| Compound | Symmetry | System | Method | Remark | Result |
|---|---|---|---|---|---|
| ScSbTe | P4/nmm | in the unit cell of ScSbSe | DFT (r2SCAN) | - | density of electronic states g(E) within roughly 0.2 eV on either side of the Fermi level 0.359 states/eV per atom; direction-averaged Drude plasma frequency 5.022 eV; free-carrier plasma energy in the ab plane 5.980 eV; unscreened plasma frequency along c 2.039 eV; direction-averaged ρλ 16.59 10⁻¹⁶ Ω m²; product of resistivity and electron mean free path in the ab plane 11.90 10⁻¹⁶ Ω m² |
| V$_{2}$TaC$_{2}$ | Immm | - | DFT (r2SCAN) | - | density of electronic states g(E) within roughly 0.2 eV on either side of the Fermi level 0.455 states/eV per atom |
| Ni2In3 | P-3m1 | - | WC | - | density of electronic states g(E) within roughly 0.2 eV on either side of the Fermi level 0.331 states/eV per atom |
| tungsten diphosphide | Cmc2$_{1}$ | (100) biaxial strain, ε = +1% | mTASK | - | density of electronic states g(E) within roughly 0.2 eV on either side of the Fermi level 0.147 states/eV per atom |
| VGe2 | I4/mmm | +5.4% shear strain between [001] and [110] | TASK | - | density of electronic states g(E) within roughly 0.2 eV on either side of the Fermi level 0.394 states/eV per atom; mean magnitude of the group velocity on the Fermi surface 5.319 10⁵ m/s |
| AuBiOSe | Cmme | - | rev-vdW-DF2 | - | density of electronic states g(E) within roughly 0.2 eV on either side of the Fermi level 0.031 states/eV per atom |
| Nb$_{2}$V$_{2}$CN$_{3}$ | P4mm | in the unit cell of Ti$_{2}$Nb$_{2}$CN$_{3}$ | hybrid DFT (HSE06) | - | density of electronic states g(E) within roughly 0.2 eV on either side of the Fermi level 0.554 states/eV per atom |
| BiAgKCl$_{6}$ | C2 | - | DFT (r2SCAN) | doubtful: the average over energy may be far from the value at the Fermi level itself, and can even change the other way | density of electronic states g(E) within roughly 0.2 eV on either side of the Fermi level 0.604 states/eV per atom |